1. cubic hafnium nitride in No. 225, tensile axis ∥ [110], all other σ<sub>ij</sub> = 0: DFT (r2SCAN) (remark: not checked against measurements; approximate; only a few wavevectors were tested) true stress at the first instability (by a soft phonon) 44.6 GPa, engineering tensile strain at the first instability 19.9 %
2. cubic KTO in No. 221, cubic perovskite phase, loaded in tension along [111] under uniaxial-stress conditions: DFT (r2SCAN) (remark: not checked against measurements; run without spin, though a magnetic state lies lower at the highest stress; approximate; only a few wavevectors were tested) true stress at the first instability (by a soft phonon) 2.19 GPa, engineering tensile strain at the first instability 0.8 %
3. Ru in Fm-3m, in shear on (111) along [11-2], other stresses relaxed: DFT (r2SCAN) (remark: not checked against measurements; approximate; only a few wavevectors were tested) true stress at the first instability (by a soft phonon) 14.3 GPa, engineering shear strain at the first instability 9.6 %
4. cubic silicon carbide in No. 216, under uniaxial strain perpendicular to (100), in-plane lattice parameters fixed: DFT (r2SCAN) (remark: not checked against measurements; approximate; only a few wavevectors were tested) true stress at the first instability (by a soft phonon) 93.5 GPa, engineering tensile strain at the first instability 32.1 %
5. cubic sodium chloride in No. 225, under (111)[11-2] shear, all other stress components relaxed: DFT (r2SCAN) (remark: not checked against measurements; approximate; only a few wavevectors were tested) true stress at the first instability (by a soft phonon) 4.35 GPa, engineering shear strain at the first instability 25.4 %